First-principles data

Compound & Space group & Case & Functional & Result \\
\hline
Nb4CrB6 & Cmmm & - & PET-OMat-S (machine-learned potential) & formation energy -0.62 eV atom⁻¹ \\
Sn2Te3 & R-3m & -1.5% biaxial strain in the (0001) plane & optB88-vdW & calculated electronic band gap 0.00 eV \\
BaScGeF & P4/nmm, #129 & - & SevenNet-0 (machine-learned potential) & formation energy -1.84 eV atom⁻¹ \\
Nb2MnFeIr2Al2 & P-4m2, #115 & biaxial ε_∥ = +1.5%, (001) plane & HSE & DOS near E_F (about ±0.2 eV) 0.137 states/eV per atom; spin polarization near E_F 82.35 %; highest spin magnetic moment among all atomic sites 1.936 μB \\